DFT results

* Fe3As (space group P63/mmc), spins parallel: PBEsol+SOC magnetic moment 1.50 μB/atom